First-principles data

Compound & Symmetry & Method & Remark & Compression modulus [GPa] \\
\hline
kesterite Cu2CdGeS4 & I-4 & DFT-PBEsol & - & 79 \\
EuMoCoP2 & #119 & DFT-r2SCAN & doubtful: it relaxed to a cell whose proportions differ from the given one's by over 8% & 78 \\
Rb3K2AgSb2 & #166 & DFT-PBEsol & - & 16 \\
CsHgF & P4/nmm & PET-MAD-S 1.6 (machine-learned potential) & - & 19 \\